{"compound": "gas-phase negative ion formation via e⁻ + CrO2I2 → CrO2I + I⁻", "method": "CCSD(T)//ωB97X-D3(BJ)", "remark": "not checked against measurements; some of this molecule's thresholds have a large triples correction; spin-contaminated", "thermodynamic threshold (T = 0 K) [eV]": -0.66}